DFT results

* cubic FeSc3O6 in No. 206: HSE calculated direct gap Eg^dir 3.86 eV, mass per unit volume 4.14 g/cm3
* layered LiMoO2 in No. 166: HSE calculated VBM–CBM gap 0.0 eV
* tetragonal MgFeSnO4 in No. 91: r2SCAN+U ΔEf -2.1 eV per atom
* monoclinic TiRuS3 in No. 11: r2SCAN+rVV10 volume 17 Å³/atom
* rhombohedral Mn2HfSnO6 in No. 146: r2SCAN+U+rVV10 mass per unit volume 6.93 g/cm3, energy above the convex hull of competing phases 43 meV per atom
* tetragonal Rb2SrMn4P4 in No. 139: the RPA on the spins' coupling (on r2SCAN+U's orbitals) RPA energy difference ΔE = E(AFM) − E(FM) -475 meV per magnetic atom
* rhombohedral Ni3BeSi4 in No. 166, double counting: fixed, bands: pbesol, kelvin: 600: PBEsol+DMFT at 600 K with a fixed double counting, paramagnetic calculated paramagnetic-phase band gap from dynamical mean-field theory 0.0 eV, ratio of the DMFT effective mass to the band mass 1.09, DMFT Sommerfeld coefficient per mole of formula units 3.7 mJ/(mol K²), DMFT long-time local moment along one axis in the paramagnetic state, maximum over sites 0.04 μ_B, largest equal-time local moment along one axis in DMFT 0.98 μ_B
* monoclinic Bi6Po2Te4Se3 in No. 12: r2SCAN with spin-orbit coupling signed inversion gap at the r2SCAN level (positive if normal, negative if inverted) -0.77 eV